Computed values

r2SCAN+rVV10 with HSE06 band edges gives Im-3m K(110) on Pbam Ca2SnO4(111) (remark: this method failed a lab check: a barrier's change between two metals on one substrate) an electron barrier of 0.686 eV and a hole barrier of 3.79 eV. r2SCAN with HSE06 band edges gives Mg on CdTe(001) (remark: this method failed a lab check: a barrier's change between two contacts on one III–V crystal; this method failed a lab check: a barrier's change between two nitrides or other such compounds on Si or Ge) an electron barrier of -0.244 eV and a hole barrier of 1.49 eV. As measured, Mg on CdTe has a Schottky barrier for electrons of 0.4 eV (low-resistivity n-type). r2SCAN+rVV10 with HSE06 band edges gives cubic BaMoO₃ (100) on top of cubic CaS (100) (remark: this method failed a lab check: a barrier's change between two metals on one substrate) an electron barrier of 1.34 eV and a hole barrier of 2.06 eV. r2SCAN+rVV10 with HSE06 band edges predicts that hexagonal NiAs (101̄0) on top of cubic NaCl (100) (remark: this method failed a lab check: a barrier's change between two metals on one substrate) has an electron barrier of 3.89 eV and a hole barrier of 2.80 eV.